With DFT (r2SCAN), we obtain for a Ga atom (neighbours O at 1.80, 1.82 and 1.95 Å; H at 1.59 Å; nearest metal Zn at 3.00 Å; 1.59 Å from the defect) at an O vacancy holding one H (charge -1; as H on metal; the missing O was bonded to 1 Ga and 2 Zn; nearest metals Ga at 1.8 Å, Zn at 2.1 Å, Zn at 2.6 Å, In at 2.9 Å and Ga at 3.1 Å) in low-density a-InGaZnO4 (ρ = 5.53 g/cm³) (remark: such values missed their lab check; a learned potential made the glass; the structure isn't a minimum in HSE06; it may ionize in a larger cell; metals trap two of the electrons, and in HSE06 such forms are almost never as stable as charge +1; includes a lasting rearrangement of the glass) a gallium-71 quadrupolar coupling C_Q of 17.6 MHz and an electric field gradient asymmetry parameter of 0.28.